r2SCAN+rVV10 gives Fe4CoAl5 [P4/mmm, tetragonal] a density of states within about 0.4 eV of the Fermi level of 0.766 states/eV per atom, a spin polarisation near the Fermi level of -68.81 % and a largest spin moment on one atom of 1.158 μB.